Computed values

the reaction OH* → H* + O* on Ru(0001) precovered with 7.9 O per nm², 1.02 nm² cell
functional: optB88-vdW//rev-vdW-DF2
remark: not checked against measurements
reaction energy (each species adsorbed separately): 0.16 eV

reaction of Mo(acac)2* with H* to form Mo(acac)* and Hacac* on the Mo(110) surface, Hacac: acetylacetone (enol), acac: acetylacetonate
functional: rev-vdW-DF2
remark: this method puts whole depositions too far uphill
reaction energy (each species adsorbed separately): 1.55 eV